First-principles data

Crystal & Space group & Functional & Result \\
\hline
Ba$_3$Se$_2$S & Immm & r2SCAN+rVV10 & minimum barium–sulfur bond distance d$_{min}$ 3.22 Å; minimum barium–selenium bond distance d$_{min}$ 3.27 Å \\
BeCdS$_2$ & I$\bar{4}$2d & r²SCAN & shear modulus 35.1 GPa; Young's modulus of elasticity 91.4 GPa; transverse contraction ratio 0.30; volumetric mass density 4.04 g/cm^3; incompressibility K 75.8 GPa; elastic anisotropy index Aᵁ 0.75 \\
InAgMg & I4mm & r²SCAN & number of electrons in occupied 4d states per Ag atom 9.8; Ag 4d-band center vs. E$_F$ (occupied states) -5.55 eV; number of electrons in occupied 5s states per In atom 1.5; In 5s-band center vs. E$_F$ (occupied states) -5.84 eV; number of electrons in occupied 5p states per In atom 2.9; In 5p-band center vs. E$_F$ (occupied states) -3.11 eV \\
Ta2NiRh5 & Pbam & r²SCAN & minimum tantalum–rhodium bond distance d$_{min}$ 2.65 Å; minimum nickel–rhodium bond distance d$_{min}$ 2.66 Å \\
InIr$_2$Ba$_2$ & Immm & r²SCAN & Im ε$_{inter}$ at ħω = 3 eV 13; Im ε$_{inter}$ at ħω = 5 eV 5.0 \\
AmBr2F & Cm & r2SCAN+rVV10 & mean Bader effective charge Q$_B$ of Am 2.07 e; mean Bader effective charge Q$_B$ of Br -0.64 e; mean Bader effective charge Q$_B$ of F -0.80 e \\
BaK$_4$Si$_3$O$_9$ & Ama2 & r²SCAN & number of electrons in occupied 2p states per O atom 5.3; barycentre of the filled part of the O 2p band referenced to the valence band edge E$_v$ -1.93 eV \\
RhCoSc$_2$ & P4/mmm & r²SCAN & number of electrons in occupied 3d states per Sc atom 1.9; Sc 3d-band center vs. E$_F$ (occupied states) -2.09 eV; number of electrons in occupied 3d states per Co atom 7.9; Co 3d-band center vs. E$_F$ (occupied states) -1.78 eV; number of electrons in occupied 4d states per Rh atom 8.4; Rh 4d-band center vs. E$_F$ (occupied states) -2.70 eV \\
stumpflite (PtSb) & - & r²SCAN & ratio of absorption cross-section to particle volume for a small sphere suspended in water at wavelengths of 400 to 700 nm 21 μm²/μm³; ratio of absorption cross-section to particle volume for a small sphere suspended in water at wavelengths of 700 to 1350 nm 3.3 μm²/μm³ \\
Sn$_4$RuNi$_3$La$_2$ & P$\bar{4}$m2 & r²SCAN & D(E$_F$) with spin-orbit interaction 0.54 per eV per atom \\
Heusler SnHfPd$_2$ & Fm$\bar{3}$m & r²SCAN & number of electrons in occupied 4d states per Pd atom 9.3; Pd 4d-band center vs. E$_F$ (occupied states) -3.80 eV; number of electrons in occupied 5d states per Hf atom 2.9; Hf 5d-band center vs. E$_F$ (occupied states) -3.06 eV; number of electrons in occupied 5s states per Sn atom 1.3; Sn 5s-band center vs. E$_F$ (occupied states) -8.55 eV \\
In$_4$Ir$_4$Sr$_3$ & I$\bar{4}$3m & r²SCAN & electronic density of states at the Fermi level N(E$_F$) 0.62 per eV per atom \\